[binary-encounter-Bethe (BEB) theory on Hartree-Fock orbitals with an ωB97M-V threshold] gaseous Zn(iPr)2, name: diisopropylzinc (remark: not checked against measurements): maximum total electron-impact ionization cross section = 19.4 Å², energy of the electron-impact ionisation cross-section maximum = 75 eV
[binary-encounter-Bethe (BEB) theory on Hartree-Fock orbitals with an ωB97M-V threshold] gaseous Sc(SH)2, name: bis(sulfanyl)scandium (remark: not checked against measurements; Hartree-Fock's electronic state may differ from DFT's): maximum total electron-impact ionization cross section = 12.4 Å², energy of the electron-impact ionisation cross-section maximum = 60 eV